Computed values

PBEsol + Boltzmann transport with a constant mean free path gives YIrGe (Pnma) (r2SCAN structure, axes b < a < c) (remark: not checked against measurements) a transverse orbital magnetoresistance Δρ/ρ (averaged over three axes, with field times mean free path at 100 T nm) of 0.57 %, a transverse orbital magnetoresistance Δρ/ρ (averaged over three axes, with field times mean free path at 1000 T nm) of 25 %, a longitudinal orbital magnetoresistance Δρ/ρ (averaged over three axes, with field times mean free path at 100 T nm) of 0.33 % and a longitudinal orbital magnetoresistance Δρ/ρ (averaged over three axes, with field times mean free path at 1000 T nm) of 12 %. B2GP-PLYP-D3(BJ)//ωB97X-D3(BJ) gives the gas-phase dissociative electron attachment e⁻ + iPrOH → iPr + OH⁻ (parent molecule: isopropanol) (remark: not checked against measurements) a thermochemical threshold energy at 0 K of 2.18 eV. HISS predicts that the F_O–H_i complex in monoclinic HfO2 (P21/c) (on the O site with 3 Hf neighbours at a mean 2.08 Å, net spin 0 μB at charge +2 and 1 μB at charge +1) (remark: one charge is never the lowest (negative U); the pair isn't bound at some charges) has a mass-weighted displacement ΔQ between the charge states (+2/+1) of 2.46 amu^½ Å and a largest displacement of an atom between the charge states (+2/+1) of 0.20 Å. harmonic transition-state theory on optB88-vdW//rev-vdW-DF2 gives the reaction SiH2F* → SiH2* + F* on Si-terminated tetragonal MoSi2(112) (remark: the same calculation in rev-vdW-DF2 missed its lab check on barriers) a log10 of the forward rate constant in s⁻¹ (200 °C) of 4.1, a log10 of the forward rate constant in s⁻¹ (300 °C) of 5.5, a log10 of the forward rate constant in s⁻¹ (400 °C) of 6.5 and a log10 of the backward rate constant in s⁻¹ (300 °C, per site at unit coverages) of 2.5.